Calculated properties

At the GGA-PBE level, β-diplatinum silicide shows an average DOS within approximately ±0.4 eV of the Fermi level of 0.204 states/eV per atom.
According to MS2, V substituting for Hf (site 1 of 6) in Hf2CN [Pm] (16.7% V) has an average DOS within approximately ±0.4 eV of the Fermi level of 0.305 states/eV per atom.
At the RPBE level, In replacing Rh (site 1 of 2) in Rh3IrO8 [C2/m] (site fraction 1/6) shows an average DOS within approximately ±0.4 eV of the Fermi level of 0.549 states/eV per atom.
At the r²SCAN+SOC level, Bi replacing Sn in Cu3Sn [P63/mmc] (site fraction 1/6) shows an average DOS within approximately ±0.4 eV of the Fermi level of 0.255 states/eV per atom.
According to r²SCAN, Ta substituting for Nb (3-fold site) in Nb2O3Se [P3m1] (under -3% of biaxial strain in the (0001) plane (on the ordered crystal's own axes), 25% Ta) (remark: doubtful) has an average DOS within approximately ±0.4 eV of the Fermi level of 0.751 states/eV per atom.
According to GGA-PBEsol, Zr3CN [R-3] has an average DOS within approximately ±0.4 eV of the Fermi level of 0.600 states/eV per atom.
According to GFN1-xTB (tight binding), a neutral vacancy on the Mo sublattice (site 1 of 2) in NbMo3S8 [P-6m2] (36-atom supercell) (remark: doubtful: it relaxed to a cell whose proportions differ from the given one's by over 8%) has an average DOS within approximately ±0.4 eV of the Fermi level of 0.462 states/eV per atom.
At the BLYP level, Fe2P-type Pt2Ge [P-62m] shows an average DOS within approximately ±0.4 eV of the Fermi level of 0.236 states/eV per atom.
At the SCAN level, MoVTe4 [P-6m2] shows an average DOS within approximately ±0.4 eV of the Fermi level of 0.202 states/eV per atom, a spin polarization around the Fermi energy of 23.13 % and a largest on-site spin moment of 1.231 Bohr magnetons.
At the GGA-PBEsol level, Cd substituting for Ag (next to 10 Ag and 2 Cu) in Ag4Cu3Al [Pmm2] (6.25% Cd) shows an average DOS within approximately ±0.4 eV of the Fermi level of 0.305 states/eV per atom.
At the WC level, As replacing Ga (next to 7 Ga) in Sn2GeGa5 [P3m1] (20% As-doped) shows an average DOS within approximately ±0.4 eV of the Fermi level of 0.362 states/eV per atom.
According to GGA-PBE, a neutral N interstitial in alpha-manganese telluride (36-atom supercell) has an average DOS within approximately ±0.4 eV of the Fermi level of 0.335 states/eV per atom, a spin polarization around the Fermi energy of 12.14 %, a net spin magnetisation per cell of 0.257 Bohr magnetons and a largest on-site spin moment of 4.051 Bohr magnetons.
At the TPSS level, Ru3Pt [Pm-3m] shows an average DOS within approximately ±0.4 eV of the Fermi level of 1.013 states/eV per atom.
At the r²SCAN+rVV10 level, epsilon-tantalum nitride [P-62m] shows an average DOS within approximately ±0.4 eV of the Fermi level of 0.093 states/eV per atom.
At the GGA-PBEsol level, neutral antisite Hf on the Zr sublattice (site 1 of 2) in HfZr3CN3 [Pmmm] (32-atom supercell) shows an average DOS within approximately ±0.4 eV of the Fermi level of 0.293 states/eV per atom.
As measured, CoS2 (Pa-3) has an ordered moment of 0.882 μB (pyrite type, single crystal, for Co, 20 K, unpolarised neutron diffraction). According to RPBE, cattierite (cobalt disulfide) has an average DOS within approximately ±0.4 eV of the Fermi level of 0.501 states/eV per atom, a spin polarization around the Fermi energy of 40.63 % and a largest on-site spin moment of 0.793 Bohr magnetons.
According to r²SCAN, Nb substituting for Ti in TiTaC [Imma] (1 in 8) (remark: doubtful: the average over energy may be far from the value at the Fermi level itself, and can even change the other way) has an average DOS within approximately ±0.4 eV of the Fermi level of 0.531 states/eV per atom.
According to LDA, Ca4In2N [I41/amd] has an average DOS within approximately ±0.4 eV of the Fermi level of 0.310 states/eV per atom.
At the GGA-PBEsol level, F replacing N (next to 3 Ti and 3 Zr) in Zr2TiN3 [P-3m1] (16.7% F-doped) shows an average DOS within approximately ±0.4 eV of the Fermi level of 0.442 states/eV per atom.
According to rSCAN, YB6 [Pm-3m] has an average DOS within approximately ±0.4 eV of the Fermi level of 0.116 states/eV per atom.
According to r²SCAN, Zn replacing Co in Li2MnCoP2 [P-4m2] (site fraction 1/8) has an average DOS within approximately ±0.4 eV of the Fermi level of 0.410 states/eV per atom.
According to GGA-PBEsol, Nb replacing W in WMo2 [P-3m1] (25% niobium-substituted, +1.2% equibiaxial strain in (0001) ∥ cubic {111}) has an average DOS within approximately ±0.4 eV of the Fermi level of 0.563 states/eV per atom.
At the LAK level, LaFeSi [P4/nmm] shows an average DOS within approximately ±0.4 eV of the Fermi level of 0.781 states/eV per atom.
According to GGA-PBE, PtCu2 [P-3m1] (remark: doubtful: the average over energy may be far from the value at the Fermi level itself, and can even change the other way) has an average DOS within approximately ±0.4 eV of the Fermi level of 0.385 states/eV per atom.
At the GFN1-xTB (tight binding) level, Ga replacing Si (next to 2 C) in Si3CGe2 [Imm2] (+1.6% biaxial strain in the (001) plane (indexed on the ordered cell), 6.67% Ga doping) shows an average DOS within approximately ±0.4 eV of the Fermi level of 0.109 states/eV per atom.
According to LDA, Ta2WMoS8 [Pmm2] has an average DOS within approximately ±0.4 eV of the Fermi level of 0.414 states/eV per atom.
At the r²SCAN level, Ta replacing Nb (site 1 of 3) in WNb3 [Pmmm] (16.7% tantalum-substituted, -0.8% equibiaxial strain in (100) ∥ cubic {110}) shows an average DOS within approximately ±0.4 eV of the Fermi level of 0.987 states/eV per atom.
According to rev-vdW-DF2, Ga4B2P5Sb [P3m1] has an average DOS within approximately ±0.4 eV of the Fermi level of 0.115 states/eV per atom.
At the GGA-PBEsol level, N substituting for C (site 1 of 2) in Si5C3Ge2 [I-4m2] (6.67% N) shows an average DOS within approximately ±0.4 eV of the Fermi level of 0.221 states/eV per atom.
At the GGA-PBE level, La4Bi3 [I-43d] (remark: doubtful) shows an average DOS within approximately ±0.4 eV of the Fermi level of 1.030 states/eV per atom.
At the GGA-PBE level, a neutral vacancy on the La sublattice in LaCo2C2 [I4/mmm] (25-atom supercell) shows an average DOS within approximately ±0.4 eV of the Fermi level of 0.382 states/eV per atom.
At the GGA-PBEsol level, Zn replacing Al (site 2 of 3) in D023 zirconium trialuminide (3.33% Zn-doped) shows an average DOS within approximately ±0.4 eV of the Fermi level of 0.278 states/eV per atom.